First-principles data

[r2SCANh] monoclinic Pb3(PO4)2 [C2/c]: computed direct band gap = 5.01 eV, crystallographic density Dx = 7.26 g cm⁻³, energy relative to competing phases = -14 meV/atom; vs experiment: density 7.45 g/cm³